Computed values

* KEuGeS4 (No. 4): LDA heat of formation -1.18 eV per atom